Calculated properties

HSEsol run on Ni₅Al (space group Pmmn), (010) slab, 11.1 Å thick finished: calculated energy band gap = 0.00 eV
DFT-PBEsol run on Ca₂Rh₃Ni (space group R3̄m), neutral carbon interstitial, periodic cell with 24 atoms finished: average DOS within approximately ±0.4 eV of the Fermi level = 0.713 states/eV per atom
MS0 run on VPt₂S₄Te₂ (space group C2/m) finished: largest local magnetic moment (spin contribution) = 1.541 μB
BEEF-vdW run on WPt₂Ni₂ (space group C2/m) finished: average DOS within approximately ±0.2 eV of the Fermi level = 0.771 states/eV per atom
DFT-r2SCAN run on Ru₂Ir₂Co (space group R3m) (remark: doubtful) finished: G_VRH = 184.3 GPa, polycrystalline Young's modulus (Hill) = 460.8 GPa, single-crystal elastic constant C11 = 616.9 GPa, single-crystal elastic constant C12 = 180.4 GPa, single-crystal elastic constant C13 = 144.6 GPa, single-crystal elastic constant C33 = 598.6 GPa
PET-OMAD-S (machine-learned potential) run on Hf₂Zn₃ (space group Cmcm) finished: lowest Γ-point phonon frequency excluding acoustic modes (imaginary reported as negative) = 55.56 cm⁻¹
MACE-MPA-0 (machine-learned potential) run on Sc₂Pt₃CuSi₄ (space group P4̄m2), neutral platinum vacancy (12-fold site), 40 atoms per supercell, pure elements as reference finished: formation energy E_f = 2.64 eV
DFT-HSE06 run on Ta₅C₂N₃ (space group Cm), substitutional zirconium on the tantalum site (site 5 of 5), 1 out of 15 finished: ΔE_sub = 0.41 eV
DFT-r2SCAN run on diiron boride (space group I4/mcm) finished: magnetic moment = 1.55 μ_B/atom [experiment: saturation moment per atom = 1.27 μB (CuAl2 type)]
HSE12 run on Ti₆WO₁₂ (space group R3̄), (112̄0) slab, 9.0 Å thick finished: magnetic moment = 0.21 μ_B/atom
DFT-HSE06 run on BeZnS2, (11-20) film, about 7 Å thick ({110} on the underlying cubic axes) finished: E_vac − E_VBM = 6.99 eV
DFT (LDA) run on Sr₂Sb (space group I4/mmm), substitutional gallium on the antimony site, 1 out of 10 finished: net μ_spin per cell = 0.000 μB, largest local magnetic moment (spin contribution) = 0.000 μB